{"compound": "Co", "space_group": "Fm-3m", "method": "DFT (PBEsol)", "net spin moment [μB/atom]": 1.60, "experimental value": "saturation moment per atom = 1.75 μB (fcc)"}
{"compound": "wurtzite AlSb", "space_group": "P63mc", "system": "+1.5% shear strain between [1-100] and [0001]", "method": "GW (G₀W₀@PBE)", "theoretical VBM–CBM gap [eV]": 1.62, "experimental value": "unstrained AlSb (zincblende, F-43m): band gap = 1.6 eV (0 K)"}
{"compound": "GeSi4", "space_group": "R-3m", "system": "+1.5% uniaxial strain along [1-100]", "method": "GFN1-xTB (tight binding)", "theoretical VBM–CBM gap [eV]": 0.45, "experimental value": "Si0.8Ge0.2 (alloy, amorphous): optical gap = 1.62 eV (film, hydrogenated (a-Si1-xGex:H), glow discharge)"}
{"compound": "ordered WS0.75Se1.25", "space_group": "P3m1", "system": "+1.5% uniaxial strain along [0001]", "method": "MACE-MPA-0+D3(BJ) (machine-learned potential)", "atomic volume [A^3/atom]": 19.8}
{"compound": "LaYBr3Cl3", "space_group": "P-6", "system": "+0.75% biaxial strain in the (0001) plane", "method": "DFT (r2SCAN)", "remark": "doubtful", "reciprocal of the direction-averaged inverse hole effective mass [m_e]": 1.064}
{"compound": "ordered InP0.4As0.4Sb0.2", "space_group": "I-4m2", "method": "DFT (PBEsol)", "atomic volume [A^3/atom]": 28.3}
{"compound": "Pb4MnS2Te3", "space_group": "C2/m", "method": "CHGNet 0.3.0 (machine-learned potential)", "atomic volume [A^3/atom]": 30.9}
{"compound": "Co2CrFe3O8", "space_group": "R-3m", "system": "-0.75% biaxial strain in the (0001) plane", "method": "DFT (PBE)", "DOS near EF (about ±0.4 eV) [states/eV per atom]": 0.720, "spin polarization P close to the Fermi level [%]": -5.70, "maximum local spin moment [μB]": 3.455, "strain energy per atom [meV per atom]": 1.001, "direction-averaged in-plane stress σip (positive for tension) [GPa]": -1.938}
{"compound": "Li3P", "space_group": "Fm-3m", "method": "DFT (PBEsol)", "arithmetic mean of the Voigt and Reuss shear moduli [GPa]": 38.68, "VRH Young's modulus [GPa]": 90.59, "elastic tensor component C11 [GPa]": 68.84, "elastic tensor component C12 [GPa]": 34.43, "elastic tensor component C44 [GPa]": 65.94}
{"compound": "ordered In0.2Ga0.8Sb", "space_group": "R3m", "system": "+1% biaxial strain in the (0001) plane", "method": "PET-OMat-S (machine-learned potential)", "atomic volume [A^3/atom]": 31.8}
{"compound": "ordered Cd0.5Hg0.5S0.5Te0.5", "space_group": "P3m1", "method": "DFT (PBEsol)", "atomic volume [A^3/atom]": 29.4}
{"compound": "CrFeB8", "space_group": "P2/m", "method": "MACE-MPA-0 (machine-learned potential)", "remark": "without LO-TO splitting", "highest phonon wavenumber at q = 0 (without LO–TO splitting) [1/cm]": 839}
{"compound": "SnSeTe", "space_group": "P63mc", "method": "LAK", "DOS near EF (about ±0.2 eV) [states/eV per atom]": 0.497}
{"compound": "YSc2InN4", "space_group": "I-4m2", "method": "DFT (r2SCAN)", "ΔHf [eV/atom]": -1.51}
{"compound": "MnSnTa2O8", "space_group": "C2/m", "system": "+2.4% biaxial strain in the (100) plane, other dimensions held", "method": "DFT (PBE)", "net spin moment [μB/atom]": 0.42}
{"compound": "VNbC2", "space_group": "P-6m2", "system": "-1% biaxial strain in the (0001) plane", "method": "revPBE", "atomic volume [A^3/atom]": 10.2}